orthorhombic In$_{2}$SiS$_{4}$ in I222 was studied in r2SCAN+rVV10, where its hole mass in the heaviest direction equals 3.00 mₑ, its holes' distance to the next band at their edge equals 1.02 eV, its electrons' least distance to the next band, among the states near their edge equals 0.70 eV and its least vertical distance from the holes' band to the next, near its edge equals 1.00 eV. hexagonal TcIr$_{3}$ in P6$_{3}$/mmc was studied in phonons alone in PBEsol, at 300 K, where its mean free path of electrons at 300 K equals 5.6 nm. Within HSE, Heusler Li$_{2}$CaSn is found to have a computed least direct gap of 0.26 eV, a density of 3.46 g/cm³ and an energy above competing phases of -55 meV/atom. Within r²SCAN, tetragonal YbCuSb$_{2}$ in P4/nmm is found to have an energy of formation of -0.62 eV per atom.